DFT results

the Boltzmann equation for a metal (r²SCAN, scaled by Ziman's formula, with PBEsol's spin-orbit correction) predicts that orthorhombic Hf₄C₃ in Cmmm (spin-orbit: if heavy) has an electrical resistivity due to phonon scattering at 77 K in the Ziman approximation, using r2SCAN with any correction for spin-orbit interaction of 3.43 micro-ohm cm.
G0W0 with spin-orbit coupling predicts that CsGeTe2 in P21/c has a calculated VBM–CBM gap of 1.55 eV.
HSE06 hybrid DFT gives rhombohedral LuBi₃O₆ in R-3 a calculated min. direct gap of 3.58 eV.
r2SCAN meta-GGA predicts that monoclinic ZnTeO₄ in P2/c has a G of 67 GPa and an E of 175 GPa.